Computed values

When interstitial H near the interface of amorphous HfO2 on amorphous In2O3 (3.2 Å into the amorphous In2O3 from interface 1, bonded to 1 O at charge +1, bonded to 1 In at charge -1) is calculated with DFT-r2SCAN (remark: one site in one model; a metastable level in HSE06; includes a wider rearrangement of the stack; not converged with the cell's size; the same calculation in HSE06 missed its lab check), the thermodynamic transition level ε(0/-1) relative to the valence band maximum of amorphous In2O3 is 0.06 eV.